crystal, symmetry, functional, μ_orb of the most magnetic atom (r2SCAN) [Bohr magnetons]
Ir2Mn5Rh, Cmmm, r²SCAN with spin-orbit coupling in second variation, 0.031
FeInLi2O4, I-4m2, r²SCAN with spin-orbit coupling in second variation, 0.017
MnO3Tc, R-3, r²SCAN with spin-orbit coupling in second variation, 0.002
Lu2MnO2I4, P-4m2, r²SCAN with spin-orbit coupling in second variation, 0.029
FeGe2Pt, P21/m, r²SCAN with spin-orbit coupling in second variation, 0.042
ordered MnTe0.5Se0.5, R-3m, r²SCAN with spin-orbit coupling in second variation, 0.014
CrI6Li3, C2/m, r²SCAN with spin-orbit coupling in second variation, 0.073
IMn2N, R-3m, r²SCAN with spin-orbit coupling in second variation, 0.002